| Crystal | Space group | System | Theory | Remark | Result |
|---|---|---|---|---|---|
| a-In–Ga–Zn–O with cation ratio In:Ga:Zn = 2:1:1 | - | In atom (neighbours O at 2.07, 2.11, 2.12, 2.18 and 2.19 Å; nearest metal In at 3.08 Å; 4.95 Å from the defect) at an O vacancy (charge +1; the missing O was bonded to 2 In and 2 Zn; nearest metals Zn at 2.2 Å, In at 2.2 Å, In at 2.3 Å, Zn at 2.5 Å and Zn at 3.5 Å) | HSE06 on r2SCAN geometries | not checked against measurements; a learned potential made the glass; it may ionize in a larger cell; this method's Ga and In couplings were 30 to 70% too small in two measured radicals; the isotropic part lacks core polarization; this form is never the stable one in HSE06 | ¹¹⁵In hyperfine tensor average (A$_{xx}$ + A$_{yy}$ + A$_{zz}$)/3 89.0 MHz; ¹¹⁵In A-tensor principal value (smallest by absolute value) 87.0 MHz; intermediate-magnitude principal value of the ¹¹⁵In hyperfine tensor 88.0 MHz; principal ¹¹⁵In hyperfine coupling constant of greatest magnitude 92.0 MHz |
| amorphous Si$_{2}$N$_{2}$O surface model with NH$_{2}$, OH and NH groups at respective areal densities of 1.7, 3.4 and 3.4 nm⁻² | - | reaction O-H* + Si2H6 → O-SiH2(SiH3)* + H2, 1.18 nm² slab cell, gas phase at 10 Pa | transition-state theory on ωB97M-V//r2SCAN+rVV10 | r2SCAN+rVV10 missed its lab check on sticking probabilities; its edge-sharing tetrahedra may be unusually reactive; one patch of a glass that a learned potential made; the slab has a lower form | log10 of the net rate per site in s⁻¹ at 150 °C, ignoring competing reactions -11.7; log10 of the net rate per site in s⁻¹ at 250 °C, ignoring competing reactions -9.3; log10 of the net rate per site in s⁻¹ at 350 °C, ignoring competing reactions -7.7; log10 of the net rate per site in s⁻¹ at 450 °C, ignoring competing reactions -6.5 |
| N in place of one Ti atom 0.2 Å below the Si/Ti-terminated Ti5Si3(0001) surface | - | N relaxes off the site | BEEF-vdW on rescaled rev-vdW-DF2 geometries | the same calculation in rev-vdW-DF2 missed its lab check on pure metals | reaction energy of N-for-Ti substitution by NH$_{3}$ gas, with 3/2 H$_{2}$(g) and solid Ti as by-products -0.69 eV; segregation energy ΔE$_{seg}$ referenced to a like site 5.1 Å beneath the surface (negative values favour this site) -1.79 eV |
| hydroxylated (101) face of α-cristobalite SiO$_{2}$ with 4.9 OH nm⁻² present as single silanols | - | band of the skeletal bend at CH bonded to two C and Ru (mixed with the bend of CH bonded to two C and Ru; skeletal bend at Ru bonded to five C and two O; the higher in wavenumber of 2 such; one mode per cell) at the reacting site after the step O-H* + RuCp2 → O-Ru(C5H5)* + CpH, computational cell 1.6 nm² in area | DFT-PBEsol | not checked against measurements; the product may have lower forms | absolute IR intensity A per cell (E-field perpendicular to the surface) 2.4 km/mol |
| gas-phase dissociation Se(SiMe3)Cl → Se(SiMe3) + Cl | - | - | B2GP-PLYP-D3(BJ)//ωB97X-D3(BJ) | not checked against measurements | bond cleavage energy at 0 K 2.57 eV |
| clean Ir(111) surface | - | surface Ir atom (bonded to 9 Ir, and to Cl of the adsorbate; level with the adsorbate-free surface's top heavy atom; one of 4 alike) beside reacted MoOCl4 (split into Cl3MoO (on Ir) and Cl (on Ir)), 0.98 nm⁻² coverage | r2SCAN on r2SCAN+rVV10 geometries | other products may be lower | ground-state Bader charge of Ir 0.05 e; final-state Bader charge of Ir, including the core-hole charge -0.11 e; range of initial-state Ir 4f7/2 core-level shifts among like atoms (max − min) 0.11 eV |
| CH$_{2}$CCH$_{2}$ adsorbed on the Al/Ir-terminated IrAl(110) surface | - | - | rev-vdW-DF2 | this method missed its lab check | binding energy to the surface (negative if bound) -1.80 eV; formation energy referenced to gas-phase CH$_{4}$ and H$_{2}$ 2.91 eV |
| a-In–Ga–Zn–O with cation ratio In:Ga:Zn = 1:1:4 | - | O atom (bonded to 4 Zn; to 1 In and 3 Zn without the defect; 3.36 Å from the defect) at interstitial H (charge -1; as a hydroxyl; nearest metals Zn at 2.5 Å, In at 2.5 Å, Zn at 2.6 Å, Zn at 2.6 Å and In at 2.7 Å) | DFT-r2SCAN | such values missed their lab check; a learned potential made the glass; it may ionize in a larger cell; metals trap two of the electrons, and in HSE06 such forms are almost never as stable as charge +1; includes a lasting rearrangement of the glass | electric quadrupole coupling constant C_Q of the O-17 nucleus 3.54 MHz; electric-field-gradient (EFG) asymmetry η 0.39 |
| an adlayer of CN on Si-terminated tetragonal MoSi2(112) | - | 1.24 nm² cell | rev-vdW-DF2 | the surface itself rearranges; at best metastable in rev-vdW-DF2; may be far too high, as forms that rebuild the surface were set aside | surface work function at 14.5 adsorbates/nm² 7.76 eV; mean atoms-in-molecules (Bader) net charge per adsorbate at 14.5 per square nanometre -1.40 e |
| amorphous Ga2O3 | - | Ga atom (bonded to 4 O and 1 H; to 5 O without the defect; 1.92 Å from the defect) at an O vacancy holding one H (charge +1; as H on metal; the missing O was bonded to 4 Ga; nearest metals Ga at 1.8 Å, Ga at 2.1 Å, Ga at 2.2 Å, Ga at 2.3 Å and Ga at 3.4 Å) | HSE06 on r2SCAN geometries | such values missed their lab check; a learned potential made the glass | gallium-71 quadrupolar coupling C_Q 15.3 MHz |
| anti-aligned bilayer ZrSe$_{2}$ under interlayer sliding (initial stacking AbC AcB, final stacking AbC BaC) | - | P = 1 GPa along the layer normal, ABC notation starting at the bottom, uppercase for anion sites | DFT (LDA) | the same calculation in r2SCAN+rVV10 missed its lab check; rough, as the gap is nearly or fully closed | shear domain-wall width w from the Frenkel-Kontorova (FK) model 3.69 nm |
| Al/Ta co-doped tetragonal ZrO$_{2}$ (P42/nmc) with 6.25% Al and 6.25% Ta on the cation sites | - | in-plane lattice fixed to the polar phase's (001) plane at -2% biaxial strain, most stable orientation of this phase, one Zr$_{28}$Al$_{2}$Ta$_{2}$O$_{64}$ special quasirandom structure | DFT-PBEsol | not checked against measurements; the tetragonal cell is distorted, and is tetragonal only on average | mean high-frequency relative permittivity 5.49 |
| amorphous Zr61Ni39 | - | without spin | RPBE on rescaled r2SCAN cells | not checked against measurements; a learned potential made the glass | mass density (ρ$_{m}$) 6.95 g/cm³ |
| 4H-SiC | - | (Ti$_{\mathrm{Si}}$–v$_{\mathrm{Si}}$) defect complex, 4H polytype, charge -3, spin 1/2, on the hexagonal site of Si and the quasi-cubic site of Si, about C1 symmetry, nucleus: C with 4 Si at 1.88 to 1.91 Å, 2.92 Å from the atom with the most spin | DFT-HSE06 | - | ¹³C isotropic hyperfine parameter a$_{iso}$ 18.1 MHz; anisotropic ¹³C HFC A$_{aniso}$ (A∥ = A$_{iso}$ + 2A_aniso) 3.62 MHz; N↑ − N↓ in the atom's Voronoi cell 0.034 electrons; N$_{s}$↑ − N$_{s}$↓ in the atom's PAW sphere 0.003 electrons; p-projected spin magnetization within the atom's PAW sphere 0.018 electrons |
| non-crystalline TiO$_{2}$ with 4.1 surface OH groups per square nanometer | - | reaction O-H* + Ti(NMe2)4 → O-Ti(NMe2)3* + HNMe2 (Ti(NMe2)4 = tetrakis(dimethylamido)titanium) at a full inhibitor layer of bis(dimethylamino)dimethylsilane (bound by SiMe2(NMe2)2 + H* → SiC4H12N* + C2H7N; 2.0 per nm²), less one molecule per cell,, 1.46 nm² of surface per supercell | rev-vdW-DF2//r2SCAN+rVV10 | not checked against measurements; an unconfirmed saddle; one patch of a glass that a learned potential made | transition-state energy relative to the separated reactants -0.59 eV; activation barrier from the adsorbed state 0.64 eV |
| t-phase Hf$_{0.5}$Zr$_{0.5}$O$_{2}$ (P42/nmc) with 6.25% Gd (cation-site basis) and 1.56% compensating O vacancies (O-site basis) | - | in-plane lattice fixed to the polar phase's (111) plane at +3% biaxial strain, most stable orientation of this phase, one Hf$_{15}$Zr$_{15}$Gd$_{2}$O$_{63}$ special quasirandom structure | DFT-r2SCAN | the same calculation in r2SCAN+rVV10 missed its lab check; the tetragonal cell is distorted, and is tetragonal only on average | energy referenced to the polar Pca21 film -3.4 meV per formula unit |
| SiF(CH$_{3}$)$_{3}$* dissociation to Si(CH$_{3}$)$_{3}$* + F* at the (0001) surface of ruthenium | - | - | RPBE//rev-vdW-DF2 | a lower path, on which other bonds change too, may exist; only an estimate, as no saddle converged; the reactant is unbound in this method, so this means little | forward activation barrier from the adsorbed reactant 1.75 eV |
| excess Si atom in non-crystalline Ta$_{75}$Si$_{25}$ | - | relaxed from the largest voids, site-averaged | RPBE on r2SCAN geometries | the same calculation in r2SCAN missed its lab check; a learned potential made the glass; single hops understate the barrier to diffusion | smallest single-jump activation barrier 0.94 eV; E$_{sol}$ at the saddle point of the easiest hop, referenced to bulk Si 0.98 eV |
| multilayer MoS$_{2}$ (layers: 5, stacking: AbA CaC AcA CaC AbA) | - | bottom-up stacking notation, uppercase anions | DFT (LDA) | not checked against measurements | lattice const. (fixed to the 1L value) 3.120 angstrom; ΔV (top vacuum − bottom vacuum) 0.0 mV; out-of-plane 2D polarisation (positive upwards) 0.000 pC/m |
| SiH adsorbed on the Mo(110) surface precovered with 10.7 × 10^14 O atoms/cm² | - | slab area 1.12 × 10⁻¹⁴ cm² per cell | optB88-vdW//rev-vdW-DF2 | the same calculation in rev-vdW-DF2 missed its lab check on clean surfaces; the layer has a lower arrangement that the search missed | formation energy referenced to gas-phase SiH$_{4}$ and H$_{2}$ -0.88 eV; change in adsorption energy relative to the clean surface (positive = weaker binding) 0.51 eV |
| amorphous In-Ga-Zn oxide (In:Ga:Zn = 2:3:1) | - | 102 O atoms, defect-free, quenched sample 1 | DFT-r2SCAN | such values missed their lab check; a learned potential made the glass | average absolute nuclear quadrupole coupling constant C_Q of ¹⁷O across all sites 4.24 MHz; ⟨abs(C_Q)⟩ of ¹⁷O over the 66 sites with 3 metal–O bonds each 4.95 MHz; ⟨abs(C_Q)⟩ of ¹⁷O over the 35 sites with 4 metal–O bonds each 2.88 MHz |
| [Pb(C$_{6}$H$_{4}$O$_{2}$)(H$_{2}$O)$_{2}$] (solvent: water) | - | distorted seesaw, singlet, ligand bound by 2 phenolic O; ligand, in any protonation state: catecholate | ωB97M-V/SMD//B3LYP-D4 with no outer waters | - | Wiberg bond order from Pb to the ligand's phenolic O 0.48; Wiberg bond index between lead and the aqua ligand 0.17 |
| orthorhombic Y$_{3}$Os | Pnma | r2SCAN-optimized geometry with lattice parameters c < a < b | DFT-HSE06 | - | ballistic-limit conductance per cross-sectional area, current crossing the (001) plane 0.239 ×10¹⁵ S/m²; ballistic-limit conductance per cross-sectional area, current crossing the (100) plane 0.210 ×10¹⁵ S/m²; ballistic-limit conductance per cross-sectional area, current crossing the (010) plane 0.228 ×10¹⁵ S/m²; ballistic-limit conductance per cross-sectional area, current crossing the (110) plane 0.219 ×10¹⁵ S/m²; ballistic-limit conductance per cross-sectional area, current crossing the (101) plane 0.231 ×10¹⁵ S/m²; ballistic-limit conductance per cross-sectional area, current crossing the (011) plane 0.234 ×10¹⁵ S/m² |
| Heusler ScPd2In | Fm-3m | r2SCAN structure | r2SCAN + SOC | the lattice has imaginary phonons at 295 K in one or more functionals | ballistic-limit conductance per cross-sectional area, current crossing the (001) plane 0.690 ×10¹⁵ S/m²; ballistic-limit conductance per cross-sectional area, current crossing the (110) plane 0.751 ×10¹⁵ S/m²; ballistic-limit conductance per cross-sectional area, current crossing the (111) plane 0.800 ×10¹⁵ S/m² |